DFT results

crystal & space group & system & method & result \\
\hline
LaCuSn$_2$ & No. 63 & - & MS-PBEl & N(E) within ~0.2 eV of E$_F$ 0.277 states/eV per atom \\
Pd$_6$CuAu & No. 10 & with the lattice vectors of Ni$_6$CuAu & PBEsol+SOC & N(E) within ~0.2 eV of E$_F$ 1.100 states/eV per atom \\
Co3Cu2 & R-3m & - & PBEsol & N(E) within ~0.2 eV of E$_F$ 0.853 states/eV per atom; electron spin polarization in an energy window around E$_F$ -61.65 %; maximum local spin moment 1.681 Bohr magnetons \\
BaCaTaNbO$_6$ & No. 216 & uniaxially strained by +1% along [001] & r2SCAN & N(E) within ~0.2 eV of E$_F$ 0.266 states/eV per atom; E$_{strain}$ 1.302 meV/atom; stress along the uniaxial loading direction (positive for tension) 3.061 GPa \\
Ti$_2$Se$_3$ & No. 166 & uniaxially strained by +2% along [11-20] & rVV10 & N(E) within ~0.2 eV of E$_F$ 1.032 states/eV per atom; E$_{strain}$ 1.871 meV/atom; stress along the uniaxial loading direction (positive for tension) 1.644 GPa \\
Ca$_2$MgNi$_4$Ga$_3$ & No. 115 & - & r2SCAN-L & N(E) within ~0.2 eV of E$_F$ 0.653 states/eV per atom \\
TiZnIn & P63/mmc & - & PBEsol+SOC & N(E) within ~0.2 eV of E$_F$ 0.557 states/eV per atom \\
W2MoGe2Si4 & Fmm2 & - & SCAN & N(E) within ~0.2 eV of E$_F$ 0.076 states/eV per atom \\